Calculated properties

[r2SCAN meta-GGA] tetragonal Ge2MoZr2 in P4/mbm, No. 127: calculated density = 7.875 g cm⁻³, average nearest-neighbor distance = 2.625 Å, unit-cell edge length a = 6.829 Å, unit cell dimension c = 3.831 Å, average nearest-neighbor distance at the 9-coordinate Ge site = 2.737 Å
[DFT-LDA] tetragonal C2GeSnTi2 in I-4m2, No. 119: average DOS within approximately ±0.2 eV of the Fermi level = 0.805 states/eV per atom
[r2SCAN-L] tetragonal Cr4Ta5 in I4/mmm, No. 139, -2% biaxial strain in the (110) plane: average DOS within approximately ±0.2 eV of the Fermi level = 0.815 states/eV per atom
[HSE06 hybrid DFT] PbMgYTaO6 in F-43m: formation energy per atom = -2.60 eV per atom
[GLLB-SC] monoclinic ordered Ga0.5Al0.5N in Cm, No. 8, +1.5% biaxial strain in the (100) plane, other dimensions held: harmonic mean of the directional hole effective masses = 0.681 mₑ
[HISS+SOC] hexagonal Ga2Ni3Sc in P6_3/mmc, No. 194, -1% uniaxial strain along [0001]: average DOS within approximately ±0.4 eV of the Fermi level = 0.311 states/eV per atom
[DFT (PBEsol)] HfZrGe2O8 in C2/m: aggregate shear-wave velocity VS = 4.042 km/s, θD from elastic constants = 602.9 K
[AM05] Cr7Ga in I4/mmm (remark: doubtful): average DOS within approximately ±0.2 eV of the Fermi level = 0.654 states/eV per atom, spin polarisation near the Fermi level = 3.58 %, largest on-site spin moment = 1.053 μB